- Ba2CoIr3Cu2 (space group Pm): r2SCAN+rVV10 (remark: doubtful: it includes the strain energy of another functional's geometry) mixing energy relative to BaIr$_2$Cu and BaCo$_2$Cu in the R3m structure -59.13 meV/atom
- Ba$_2$Co$_3$IrCu$_2$ (space group Pm, No. 6): HSE06 (remark: doubtful) mixing energy relative to BaIr$_2$Cu and BaCo$_2$Cu in the R3m structure -39.30 meV/atom